Crystal, Space group, Theory, Result, measured
BaCuN, C2/c, r2SCAN, enthalpy of formation -0.49 eV per atom, -
CaWO4, I41/a, r2SCAN, B0 84 GPa, bulk modulus = 78 GPa